First-principles data

| compound | space group | theory | result |
|---|---|---|---|
| monoclinic HfSnGe2O8 | #12 | r²SCAN | mean atomic volume 10.8 A^3/atom |
| tetragonal Ir8Ag | #139 | PBEsol | crystal density 21.17 g/cm³; avg. NN distance rNN 2.664 angstrom; cell parameter a 8.191 angstrom; length of lattice vector c 3.848 angstrom; average Ir-site bond length (first coordination sphere) 2.843 angstrom |